* reaction Ru(Me-amd)2(CO)2* + O* → Ru(Me-amd)2(CO)* + CO2* on Ru(0001) precovered with 7.5 O per nm², 1.59 nm² cell, Me-amd: N,N'-dimethylacetamidinate: r²SCAN+rVV10//rev-vdW-DF2 (remark: the same calculation in rev-vdW-DF2 missed its lab check on clean surfaces' barriers; the barrier may be far too high, as the path may not begin at the reactant's lowest pose; the barrier may be too low, as DFT didn't follow the whole path; DFT didn't follow the whole path) activation barrier with respect to the separately adsorbed reactants 1.90 eV
* GaAs, As-on-Ga antisite adjacent to a Ga-on-As antisite, charge -1, spin 1/2, about C3v symmetry, nucleus: As with 4 Ga at 2.45 to 2.46 Å, 3.93 Å from the atom with the most spin, mean of 6 alike: r²SCAN on HSE06 geometries (remark: this charge is never the stable one) net spin within the atom's Voronoi cell 0.015 electrons
* α-cristobalite SiO2(101) with a single-silanol surface concentration of 4.9 × 10¹⁴ cm⁻², reaction B-O-H* + AlMe3 → B-O-AlMe2* + CH4 (next cycle's ligand exchange; following O-H* + BCl3 → O-BCl2* + HCl and then O-BCl2* + H2O → O-BCl(OH)* + HCl and then O-BCl(OH)* + H2O → O-B(OH)2* + HCl; the grafted B is bonded to one O of the surface), simulation cell of area 1.63 nm²: r²SCAN+rVV10 TS bond length of the new H-C bond 1.37 angstrom, TS bond length of the new Al-O bond 1.89 angstrom, TS bond length of the scissile O-H bond 1.27 angstrom, TS bond length of the scissile Al-C bond 2.13 angstrom, lower bound on the magnitude of the TS imaginary frequency 989 cm^-1
* H-passivated Ge(111), one H per top Ge, reaction Ge-H* + ZnEt2 → Ge-ZnEt* + C2H6 (ligand exchange on a hydrogen-ended surface), surface supercell of 1.25 nm²: r²SCAN+rVV10 (remark: not checked against measurements) E_a (relative to the adsorbed state) 1.02 eV, energy of the transition state above the separated reactants 0.60 eV, barrier for the back reaction of the adsorbed products 2.09 eV, overall reaction barrier, maximum energy rise from any state to a subsequent state, including product desorption 1.02 eV